1. CsMnSbS₃ [#63]: r2SCAN+rVV10 hole effective mass along the c axis 0.12 mₑ, mh* along a 0.75 mₑ, m*h,b 3.3 mₑ
2. AgB3O5 [Pna21]: DFT (r2SCAN) hole effective mass along the c axis 5.9 mₑ, m*h,b 10 mₑ
3. CHO [#2]: r2SCAN+rVV10 hole effective mass mh* at 2° from [001] 2.1 mₑ
4. K₂Hg(BrO₃)₂(NO₃)₂ [#58]: DFT (r2SCAN) hole effective mass along the c axis 6.5 mₑ
5. BaBiCuSe₃ [#11]: r2SCAN+rVV10 m*h,b 0.49 mₑ, effective mass of holes at an angle of 14° to [10−1] 34 mₑ
6. La₂GeS₅ [#14]: r2SCAN+rVV10 valence-band hole effective mass at an angle of 7° to the reciprocal axis c* 0.78 mₑ, m*h,b 2.7 mₑ, hole mass 7° off the a-axis 7.3 mₑ
7. C₁₂H₂₀ [#2]: r2SCAN+rVV10 hole mass 6° off the a-axis 2.6 mₑ, valence-band hole effective mass at an angle of 4° to the reciprocal axis c* 5.2 mₑ, hole effective mass mh* at 18° from the b* axis 29 mₑ
8. C9H10EuN3O9 [P-1]: r2SCAN+rVV10 hole effective mass along the c axis 3.6 mₑ, m* of holes at 5° from the normal to (100) 34 mₑ